Calculations on Co in an interstitial position (Co_{i}) in GaN (charge +2, spin 3/2, about C3v symmetry, nucleus: Ga with 4 N at 1.94 to 1.98 Å, 3.82 Å from the atom with the most spin, mean of 3 alike) with PBEsol on HSE06 geometries (remark: the isotropic part lacks core polarization) yield an A_iso(⁶⁹Ga) of -1.08 MHz and an anisotropic part (A∥ − a_iso)/2 of the ⁶⁹Ga hyperfine interaction of 0.56 MHz.

Calculations on As substituting for O (AsO) in β-Ga2O3 (space group C2/m) (charge +2, spin 1/2, on the O site with 3 Ga at a mean 1.91 Å, about C1 symmetry, nucleus: Ga with 4 O at 1.82 to 1.89 Å, 3.06 Å from the atom with the most spin) with r2SCAN on HSE06 geometries (remark: this charge is never the stable one; the isotropic part lacks core polarization; in a test radical the isotropic part was over 25% off the all-electron value) yield an A_iso(⁶⁹Ga) of -24.8 MHz and an anisotropic part (A∥ − a_iso)/2 of the ⁶⁹Ga hyperfine interaction of 0.72 MHz.

Calculations on a vacancy of Ga next to interstitial H in InGaZnO4 (space group P2/m) (Ga and Zn ordered in rows, charge -1, spin 1/2, about C1 symmetry, nucleus: Ga with 5 O at 1.86 to 2.18 Å, 1.89 Å from the atom with the most spin) with PBEsol on HSE06 geometries (remark: this charge is never the stable one; the isotropic part lacks core polarization) yield an A_iso(⁶⁹Ga) of -68.1 MHz and an anisotropic part (A∥ − a_iso)/2 of the ⁶⁹Ga hyperfine interaction of -0.46 MHz.

With PBEsol on HSE06 geometries, we obtain for a vacancy of As in zinc-blende GaAs (space group F-43m) (charge +2, spin 1/2, about C3v symmetry, nucleus: Ga with 4 As at 2.45 to 2.48 Å, 3.82 Å from the atom with the most spin, mean of 3 alike) (remark: this charge is never the stable one; the isotropic part lacks core polarization) an A_iso(⁶⁹Ga) of 15.3 MHz and an anisotropic part (A∥ − a_iso)/2 of the ⁶⁹Ga hyperfine interaction of 1.58 MHz.